First-principles data

## HfLaNO2 (I2_12_12_1), P = 2.5 GPa
optB88-vdW results
remark: doubtful: it includes the strain energy of another functional's geometry
enthalpy relative to the Pmma phase: -107.6 meV per atom